Simulation summary

- Sb2SeTe2, freestanding sheet, two layers, turned 180°, Te over Se: PBE+D3(BJ) (remark: doubtful) electron affinity (EA) 5.0 eV
- Bi2SeTe2, freestanding sheet, two layers, parallel, Te over Te: HSE06@PBE (remark: doubtful) electron affinity (EA) 5.0 eV
- ordered In0.5Ga0.5S, freestanding sheet, two layers, turned 180°, S over In: PBE+D3 (remark: doubtful) electron affinity (EA) 4.8 eV
- PtSSe, freestanding sheet, two layers, turned 180°, Se over Pt: PBE+D3(BJ) (remark: doubtful) electron affinity (EA) 5.4 eV
- WSSe, freestanding sheet, two layers, turned 180°, S over W: LDA (remark: doubtful) electron affinity (EA) 3.6 eV
- SnS2, sheet, two layers, parallel, S over S: HSEsol electron affinity (EA) 5.1 eV
- BiSbS3, sheet, two layers, turned 180°, S over Bi: PBE+D3(BJ) (remark: doubtful) electron affinity (EA) 5.3 eV
- PbHgTe2, sheet, two layers, parallel, Te over Hg: LDA electron affinity (EA) 5.0 eV
- ScSbSeTe2, freestanding sheet: PBE+D3(BJ) (remark: doubtful) electron affinity (EA) 4.8 eV
- ZrAsBr, sheet, two layers, parallel, As over Br: LDA (remark: doubtful) electron affinity (EA) 3.9 eV
- MoTe2, sheet, two layers, turned 180°, Te over Mo: HSE06@PBE electron affinity (EA) 3.5 eV
- WSTe, freestanding sheet, two layers, turned 180°, S over a hollow: r2SCAN (remark: doubtful) electron affinity (EA) 3.1 eV
- platinum(IV) selenide (PtSe2), freestanding sheet, two layers, parallel, Se over Pt: LDA electron affinity (EA) 4.7 eV
- GeBi2Te4, sheet: PBE electron affinity (EA) 3.9 eV
- Cd2AsI, freestanding sheet, two layers, turned 180°, I over a hollow: PBE+D3(BJ) (remark: doubtful) electron affinity (EA) 4.1 eV
- BiSbSeTe2, sheet: HSE06 (remark: doubtful) electron affinity (EA) 4.2 eV